{"formula": "MgAuZn", "sg": "P-62m", "xc": "r2SCAN", "C11 [GPa]": 118, "C12 [GPa]": 71.7, "C13 [GPa]": 83.9, "C33 [GPa]": 97.5, "C44 [GPa]": 36.8}
{"formula": "monoclinic Pt2LaGe2", "sg": "P21/c, No. 14", "xc": "r2SCAN", "C46 [GPa]": -2.0}
{"formula": "ErI3O9", "sg": "P21/c, No. 14", "xc": "r2SCAN", "C44 [GPa]": 22.0, "C55 [GPa]": 36.0, "C66 [GPa]": 16.3, "C15 [GPa]": 7.3, "C25 [GPa]": 1.9, "C35 [GPa]": 2.8}
{"formula": "Co6O5F7", "sg": "P1", "xc": "r²SCAN+U", "C11 [GPa]": 222, "C12 [GPa]": 130, "C13 [GPa]": 115, "C22 [GPa]": 209, "C23 [GPa]": 91.1, "C33 [GPa]": 251}